First-principles data

hcp lanthanum metal, +3% biaxial strain in the (0001) plane, other dimensions held | PET-OMat-S (machine-learned potential) | strain-induced change in total energy: 9.424 meV/atom | mean in-plane stress σ∥ (positive = tensile): 1.292 GPa